Computed values

- bare α-quartz SiO2(0001), closed by siloxane bridges, reaction WF6 → WF5* + F* (dissociative adsorption), 1.44 nm² cell: transition-state theory on HSE06-D3(BJ)//r2SCAN+rVV10 with a ωB97M-V cluster correction (remark: r2SCAN+rVV10 missed its lab check on barriers; may be largely strain) log10 of the barrier-crossing rate in s⁻¹ per vacant site from the gas phase at 100 °C and 1 Torr -31.0, log10 of the barrier-crossing rate in s⁻¹ per vacant site from the gas phase at 200 °C and 1 Torr -24.3, log10 of the barrier-crossing rate in s⁻¹ per vacant site from the gas phase at 300 °C and 1 Torr -19.9, log10 of the barrier-crossing rate in s⁻¹ per vacant site from the gas phase at 400 °C and 1 Torr -16.7, log10 k for the surface reaction of the adsorbed reactant (k in s⁻¹, 100 °C) -24.0, log10 k for the surface reaction of the adsorbed reactant (k in s⁻¹, 200 °C) -16.6